First-principles data

Calculations on calcium rhodium iridium phosphide (Ca<sub>2</sub>Rh<sub>3</sub>IrP<sub>4</sub>) (space group P-4m2) with DFT (r2SCAN) yield an Ir NQCC (absolute value) of 91.3 MHz and a frequency of the uppermost Ir NQR line of 45.6 MHz.

Calculations on the La-Au-Bi compound LaAuBi (space group C2/m) with r2SCAN+rVV10 yield an Au NQCC (absolute value) of 260 MHz and a frequency of the uppermost Au NQR line of 131 MHz.

Calculations on Cs2Au2Hg (space group C2/c) with DFT (r2SCAN) yield an Au NQCC (absolute value) of 304 MHz, a frequency of the uppermost Au NQR line of 158 MHz, a principal EFG component V<sub>zz</sub> at the Hg site of 18.6 ×10²¹ V/m², an EFG asymmetry parameter η at the Hg site of 0.39, a Hg NQCC (absolute value) of 174 MHz and a frequency of the uppermost Hg NQR line of 89.2 MHz.

With r2SCAN+rVV10, we obtain for RbAuTe4 (space group C2/c) an Au NQCC (absolute value) of 372 MHz and a frequency of the uppermost Au NQR line of 187 MHz.

With DFT (r2SCAN), we obtain for the Hf-Ir-Pd compound HfIr<sub>2</sub>Pd (space group P4/mmm) an Ir NQCC (absolute value) of 162 MHz and a frequency of the uppermost Ir NQR line of 82.8 MHz.

Calculations on the Ba-Ir-In compound BaIrIn<sub>3</sub> (space group Pnma) with DFT (r2SCAN) yield an Ir NQCC (absolute value) of 39.8 MHz and a frequency of the uppermost Ir NQR line of 21.6 MHz.

Calculations on barium mercury tin sulfide (BaHgSnS<sub>4</sub>) (space group Ama2) with r2SCAN+rVV10 yield a Hg NQCC (absolute value) of 276 MHz and a frequency of the uppermost Hg NQR line of 151 MHz.

With DFT (r2SCAN), we obtain for the Hf-Ir-Pt compound Hf<sub>2</sub>IrPt<sub>5</sub> (space group Pbam) an Ir NQCC (absolute value) of 101 MHz and a frequency of the uppermost Ir NQR line of 52.1 MHz.

With DFT (r2SCAN), we obtain for LaAuAl4Si2 (space group R-3m) an Au NQCC (absolute value) of 84.4 MHz and a frequency of the uppermost Au NQR line of 42.2 MHz.

Calculations on the La-Ir-Cd compound LaIrCd (space group Cmcm) with DFT (r2SCAN) yield an Ir NQCC (absolute value) of 478 MHz and a frequency of the uppermost Ir NQR line of 263 MHz.

Calculations on CsAuSiSe<sub>3</sub> (space group C2/m) with r2SCAN+rVV10 yield an Au NQCC (absolute value) of 692 MHz and a frequency of the uppermost Au NQR line of 346 MHz.

With r2SCAN+rVV10, we obtain for barium mercury gallium bromide (BaHgGa<sub>2</sub>Br<sub>8</sub>) (space group R-3) a Hg NQCC (absolute value) of 2.33 MHz and a frequency of the uppermost Hg NQR line of 1.17 MHz.

Calculations on calcium iridate (CaIrO<sub>3</sub>) (space group Cmcm) with DFT (r2SCAN) yield an Ir NQCC (absolute value) of 118 MHz and a frequency of the uppermost Ir NQR line of 64.5 MHz.

Calculations on CuAuTe2Se2 (space group P2/c) with DFT (r2SCAN) yield an Au NQCC (absolute value) of 287 MHz and a frequency of the uppermost Au NQR line of 145 MHz.

With DFT (r2SCAN), we obtain for the Ca-Au-In compound Ca<sub>2</sub>AuIn (space group P4/mmm) an Au NQCC (absolute value) of 20.3 MHz and a frequency of the uppermost Au NQR line of 10.2 MHz.

Calculations on lithium mercury aluminum fluoride (Li<sub>2</sub>HgAlF<sub>8</sub>) (space group Cmmm) with DFT (r2SCAN) yield a Hg NQCC (absolute value) of 50.0 MHz and a frequency of the uppermost Hg NQR line of 27.2 MHz.

Calculations on the Fe-Co-Ni-Ir compound FeCoNiIr (space group Pmmm) with DFT (r2SCAN) yield an Ir NQCC (absolute value) of 76.8 MHz and a frequency of the uppermost Ir NQR line of 39.8 MHz.

With DFT (r2SCAN), we obtain for the Nb-V-Ni compound NbVNi<sub>14</sub> (space group P4/mmm) a V NQCC (absolute value) of 0.201 MHz and a frequency of the uppermost V NQR line of 0.040 MHz.

With DFT (r2SCAN), we obtain for Sc8CoAu2 (space group C2/m) an Au NQCC (absolute value) of 269 MHz and a frequency of the uppermost Au NQR line of 140 MHz.

With r2SCAN+rVV10, we obtain for cesium gold thorium selenide (Cs<sub>2</sub>Au<sub>2</sub>ThSe<sub>4</sub>) (space group C2/m) an Au NQCC (absolute value) of 421 MHz and a frequency of the uppermost Au NQR line of 212 MHz.

Calculations on Sc<sub>4</sub>NS (space group C2/m) with DFT (r2SCAN) yield a S NQCC (absolute value) of 3.10 MHz and a frequency of the uppermost S NQR line of 1.73 MHz.

Calculations on yttrium rhodium gold carbide (Y<sub>2</sub>RhAuC) (space group P4/mmm) with DFT (r2SCAN) yield an Au NQCC (absolute value) of 92.6 MHz and a frequency of the uppermost Au NQR line of 46.3 MHz.

With r2SCAN+U, we obtain for Cu2NpIrO8 (space group Cmmm) an Ir NQCC (absolute value) of 209 MHz and a frequency of the uppermost Ir NQR line of 115 MHz.

Calculations on the Zr-Pd-Au compound Zr<sub>4</sub>PdAu (space group Cmmm) with DFT (r2SCAN) yield an Au NQCC (absolute value) of 260 MHz and a frequency of the uppermost Au NQR line of 130 MHz.